Simulation summary

The O self-interstitial in HZO (Pc, monoclinic) (polar orthorhombic phase, Hf and Zr in alternate (001) planes, charge 0, on the O site with 2 Zr at 2.04 to 2.16 Å and 1 Hf at 2.13 Å, atom: O with 1 O at 1.46 Å, 2 Zr at 2.08 to 2.13 Å and 1 Hf at 2.73 Å, bonded to the defect's own O) was studied in r2SCAN ΔSCF (remark: such values missed their lab check), where its core-level O 1s binding-energy shift (relative to the same site in the perfect crystal) equals 2.47 eV, its core-level O 1s binding-energy shift (relative to the mean over O's sites in the perfect crystal) equals 2.25 eV, its initial-state part of the O 1s shift (relative to the same site in the perfect crystal) equals 2.37 eV and its final-state (screening) part of the O 1s shift (relative to the same site in the perfect crystal) equals 0.10 eV.

The O atom (of those within 4 Å) whose 1s level changes most at an O vacancy (charge 0) in amorphous InGaZnO4 of low density (5.24 g/cm³) was studied in HSE06 ΔSCF on r2SCAN geometries (remark: not checked against measurements; a learned potential made the glass; some sites aren't minima in HSE06; some sites include a lasting rearrangement of the glass), where its core-level O 1s binding-energy shift (relative to its element's mean in the defect-free film, mean over the 5 sites where it's bonded to 1 In and 2 Ga) equals 0.10 eV and its core-level O 1s binding-energy shift (relative to its element's mean in the defect-free film, mean over the 7 sites where it's bonded to 1 In, 1 Ga and 1 Zn) equals -0.36 eV.